Simulation summary

Q: What does HSE06 on r²SCAN+rVV10 geometries give for tetragonal (P42/nmc) HfO2 with Y on 12.5% of the cation sites and compensating vacancies on 3.12% of the O sites (clamped to the polar phase's (001) plane at -2% biaxial strain, in its own lowest orientation, one quasi-random Hf28Y4O62 cell) (remark: not checked against measurements; the tetragonal cell is distorted, and is tetragonal only on average)?
A: The highest occupied energy level vs. that of the ferroelectric Pca2_1 film, aligned on the anions is 0.02 eV and the conduction-band-minimum shift from the polar Pca21 film's value, anion-aligned is 0.48 eV.